Calculated properties

Ca2TeSe [P4/mmm] | SCAN | mixing enthalpy with respect to Fm-3m CaSe and Fm-3m CaTe 48.42 meV per atom